Formula & Case & Functional & Remark & Result \\
\hline
am-SiO2 with a surface OH concentration of 4.1 per nm² & Nb atom (in Cl3Nb; bonded to 3 Cl, and to 2 O of the surface) of the adsorbed product of the step O-H* + O-NbCl4* → (O)2NbCl3* + HCl (earlier: NbCl5 binds at O-H and loses Cl as HCl), adsorbed at an areal density of 0.69/nm² & r2SCAN+rVV10 & one small patch, and a learned potential made the glass; the surface is metastable, as it has a lower form; the product may have lower forms & shortest Nb–Cl bond 2.26 Å; maximum Nb–Cl bond length 2.37 Å; shortest Nb(adsorbate)–O(surface) bond length 1.84 Å; longest adsorbate–surface Nb–O bond 1.89 Å; Δz above the uppermost heavy atom of the adsorbate-free surface 1.0 Å \\
clean a-HfO2 slab & C atom (bonded to 2 H, O and C) of intact adsorbed EtOH, adsorbed at an areal density of 0.84/nm² & r2SCAN ΔSCF on r2SCAN+rVV10 geometries & its lab check passed, but had no case like this; one small patch, and a learned potential made the glass; at best metastable, as a reacted form is lower & BE(C 1s) relative to E_vac of the surface prior to adsorption (single-line experimental calibration) 291.95 eV \\